First-principles data

crystal; method; dTS(Al-Br), breaking bond [Å]; ν_imag of the transition state (magnitude, slab frozen) [1/cm]; net QTAIM charge on the adsorbate in the transition state [e]; ΔZPE‡ (forward) [eV]
the reaction AlBr3* → AlBr2* + Br* on Al-terminated Al3Ta(110); rev-vdW-DF2; 4.97; 15; -1.18; -0.01